[scalar-relativistic LDA] single gas-phase pair of neutral Ar and Tc atoms, lowest-energy electronic solution found, vs. two non-interacting atoms (remark: not checked against measurements): V(r = 0.6 Å) = 803.0 eV, V(r = 0.7 Å) = 489.1 eV, V(r = 0.8 Å) = 301.0 eV, V(r = 0.9 Å) = 183.3 eV, V(r = 1 Å) = 114.8 eV, V(r = 1.1 Å) = 73.73 eV
[rev-vdW-DF2] Mo(110) with adsorbed NH2 and no other surface species or termination layer, intact molecule, surface coverage 0.89 nm^-2 (remark: the same calculation in r2SCAN+rVV10 missed its lab check): Ead (negative values indicate attraction to the surface) = -3.85 eV
[transition-state theory on ωB97M-V//r2SCAN+rVV10] amorphous Ta2O5 surface with an OH density of 4.7 nm⁻², reaction HfCp2Cl2 → Hf(C5H5)2Cl* + Cl* (HfCp2Cl2 = dichlorobis(cyclopentadienyl)hafnium), A = 1.27 nm², P = 10 Pa (remark: r2SCAN+rVV10 missed its lab check on sticking probabilities; one patch of a glass that a learned potential made; the product can fall back, so it assumes a further step that takes 1 s; the slab has a lower form): log10 of the net turnover frequency in s⁻¹ at 150 °C, neglecting competing reactions = -2.0, log10 of the net turnover frequency in s⁻¹ at 250 °C, neglecting competing reactions = -1.9, log10 of the net turnover frequency in s⁻¹ at 350 °C, neglecting competing reactions = -3.7, log10 of the net turnover frequency in s⁻¹ at 450 °C, neglecting competing reactions = -5.2
[rev-vdW-DF2] HCl adsorbed on N-precovered Rh(111) with 6.0 N atoms per nm², lateral cell area: 1.01 nm² (remark: the layer has a lower arrangement that the search missed): adsorbate net charge from Bader charge analysis = 0.09 e, ΔWF on adsorption = -0.36 eV, highest adsorbate normal-mode frequency (harmonic approximation) = 2411 cm^-1
[ωB97M(2)//PBE0-D3(BJ)] the gas-phase reaction W(C2Me2)(CO)5 → W(C2Me2)(CO)4 + CO, C2Me2: 2-butyne (remark: this method missed its lab check): reaction enthalpy for bond cleavage at 298 K = 81.1 kJ mol⁻¹
[ωB97M-V//r2SCAN+rVV10] HCl adsorbed on α-quartz SiO2(10-10) with 7.6 vicinal silanols per nm², coverage 0.76 per nm², intact (remark: the same calculation in r2SCAN+rVV10 missed its lab check): Ead (negative values indicate attraction to the surface) = -0.30 eV
[r2SCAN+rVV10] Pbca-phase Hf0.5Zr0.5O2:Y (Y on 6.25% of cation sites) with compensating vacancies on 1.56% and further uncompensated vacancies on 3.12% of O sites, zero pressure, one Hf15Zr15Y2O61 SQS: mean net Bader charge of Y = 2.19 e, mean net Bader charge of Hf = 2.67 e, mean net Bader charge of Zr = 2.58 e, mean net Bader charge of O = -1.36 e
[r²SCAN] m-zirconium(IV) oxide, F_i-H_i associate, charge +1, C1 symmetry, local vibrational mode: the 2nd highest of 2, a bend or wag of H across its bond to O: harmonic vibrational frequency = 896 cm^-1, harmonic vibrational frequency with ¹⁸O substituted for ¹⁶O at an O site 0.97 Å from the defect H atom = 892 cm^-1